Ba4RhP (#12)
functional: r²SCAN
mean atomic volume: 48.3 Å^3/atom

HfCr4In3 (#123)
functional: GGA-PBEsol
transverse acoustic velocity vT in polycrystalline form: 2.448 km s⁻¹
ΘD (elastic): 317.8 K

W3Au (#223), uniaxial [111] strain of -1.6%
functional: v2-sregTM
remark: doubtful
DOS near EF (about ±0.2 eV): 0.611 states/eV per atom

CSe2 (#205)
functional: HSE06+D3
mean atomic volume: 34.5 Å^3/atom

CsNaInBi (#160)
functional: HSE12
remark: doubtful
effective mass of electrons: 0.33 m0

MgGaSiN3 (#9), (001) in-plane biaxial strain of +1%
functional: GLLB-SC
computed minimum direct band gap: 5.608 eV

CoNi7Si2Ge2 (#6)
functional: PET-OMat-S (machine-learned potential)
enthalpy of formation: -0.41 eV/atom

Ba2GaNbO6 (#123), uniaxial [100] strain of -1.6%
functional: r²SCAN+D3(BJ)-ATM
remark: doubtful
direction-averaged hole mass mh (harmonic mean): 1.447 m0

Cd4Hf3SnO12 (#2), uniaxial [001] strain of -3%
functional: r²SCAN
d_max from O to its first coordination shell: 2.434 Å
⟨ε⊥⟩: 0.780 %

MgSc2Fe (P4/mmm), +2% biaxial strain in the (001) plane
functional: GGA-PBEsol
remark: without LO-TO splitting
highest-frequency Γ mode without LO–TO splitting: 287 cm⁻¹

Cu2ZnGeSe4 (#31), in the unit cell of Cu2ZnSiSe4
functional: SOGGA11-X
threshold energy for strong absorption (10 per micrometer): 3.523 eV
power reflection coefficient at 589 nm: 20.10 %
589 nm refractive index: 2.625
imaginary refractive index (589 nm): 0.000
193 nm refractive index: 3.044
imaginary refractive index (193 nm): 1.242

CdY2Cu2 (#127), in the unit cell of MgY2Cu2
functional: HSE03
DOS near EF (about ±0.2 eV): 0.847 states/eV per atom

MgSc2SnO6 (#164)
functional: MACE-MPA-0+D3(BJ) (machine-learned potential)
Voigt–Reuss–Hill shear modulus: 37.07 GPa
Young's modulus (Voigt–Reuss–Hill average): 98.08 GPa
elastic stiffness c11: 189.2 GPa
elastic stiffness c12: 97.32 GPa
elastic stiffness c13: 54.97 GPa
elastic stiffness c33: 101.2 GPa

Pb4HgO5 (#87)
functional: MS-PBEl
remark: doubtful
direction-averaged hole mass mh (harmonic mean): 1.490 m0

MgNi2 (#227)
functional: r²SCAN
DOS near EF (about ±0.2 eV): 0.921 states/eV per atom
Voigt–Reuss–Hill shear modulus: 71.51 GPa
Young's modulus (Voigt–Reuss–Hill average): 183.2 GPa
elastic stiffness c11: 214.8 GPa
elastic stiffness c12: 101.4 GPa
elastic stiffness c44: 83.51 GPa

Mg2SnCdS4 (#12)
functional: GGA-PBEsol
enthalpy of formation: -0.95 eV/atom